At the r2SCAN meta-GGA level, Sc8Si3AsTe4 [R-3m] shows a Bader volume averaged over Sc sites of 11.9 Å³, a Bader volume averaged over Si sites of 31.8 Å³, a Bader volume averaged over As sites of 31.5 Å³ and a Bader volume averaged over Te sites of 36.9 Å³.
According to r²SCAN+rVV10, SnLa2I8 [No. 12] has a Bader volume averaged over La sites of 23.0 Å³, a Bader volume averaged over Sn sites of 24.9 Å³ and a Bader volume averaged over I sites of 46.6 Å³.
At the r2SCAN meta-GGA level, ordered CuTe0.25Se0.75 [No. 31] shows a Bader volume averaged over Cu sites of 14.7 Å³, a Bader volume averaged over Te sites of 31.9 Å³ and a Bader volume averaged over Se sites of 26.3 Å³.
At the r2SCAN meta-GGA level, Zn2Rh3W [No. 123] shows a Bader volume averaged over W sites of 13.7 Å³, a Bader volume averaged over Rh sites of 15.8 Å³ and a Bader volume averaged over Zn sites of 10.6 Å³.